Calculated properties

| crystal | space group | expt. | functional | result |
|---|---|---|---|---|
| cubic Cu1 Te8 V4 | F-43m | - | r2SCAN+rVV10 | calculated band gap 0.00 eV |
| Rb3Ba2NpO6 | C2/m | - | r2SCAN+U | ΔHf -2.58 eV atom⁻¹ |
| monoclinic La1 Mo1 O6 Sr2 | C2/m | - | r2SCAN+U | K/μ 3.05; longitudinal sound velocity 5.75 km s⁻¹; transverse speed of sound 2.75 km s⁻¹; Debye-averaged speed of sound 3.09 km s⁻¹; T_Debye 373 K; minimum lattice thermal conductivity 1.0 W m⁻¹ K⁻¹ |
| monoclinic iron difluoride (FeF2) | C2/m | FeF2 (tetragonal, P42/mnm): refractive index = 1.514 (single crystal, at 589 nm, in the basal plane, 298 K) | r2SCAN+U shifted to the HSE06 gap | index of refraction at 589 nm almost perpendicular to the ab-plane 1.53; index of refraction along b at a wavelength of 589 nm 1.55; n(589 nm) at 6° from the a axis 1.55 |
| Mg3PtSn | C2/m | - | r2SCAN | distance between the nearest magnesium and platinum atoms 2.64 Å; distance between the nearest platinum and tin atoms 2.78 Å |
| triclinic C16H32Cl2Ga2N2O2 | P-1 | - | HSE06 | calculated band gap 3.89 eV |
| Heusler Co2FeGe | Fm-3m | - | r2SCAN | unscreened free-carrier plasma energy ħω_p 5.92 eV; position of the lowest plasmon resonance 1.22 eV; energy width of the transparent range above the plasmon 0.08 eV; solar-weighted absorptance of an optically thick sample 42 %; visible light transmission (VLT) through a 10 nm film 13 %; mean imaginary part of the interband dielectric function from 800 to 2500 nm 3.3 |
| monoclinic Ag1 Al1 Ba2 Zn6 | C2/m | - | r2SCAN | Zn–Zn nearest-neighbor distance 2.55 Å; distance between the nearest zinc and aluminum atoms 2.57 Å; distance between the nearest silver and zinc atoms 2.58 Å; distance between the nearest barium and zinc atoms 3.45 Å |